At the GGA-PBEsol level, Ba2HgSOBr2 (space group Cm) shows a m_e* of 0.56 mₑ. At the rMS-RPBEl level, Pb3SnO (space group Pm-3m) shows a mean density of states in a window of roughly ±0.2 eV centred on E_F of 0.257 states/eV per atom. At the r2SCAN meta-GGA level, Y3As2Bi (space group P-3m1) shows a lowest zone-centre optic mode frequency (negative when imaginary) of 82.88 cm-1. According to r2SCAN meta-GGA, Ba2C2Te (space group C2/m) has a formation energy of -0.93 eV atom⁻¹.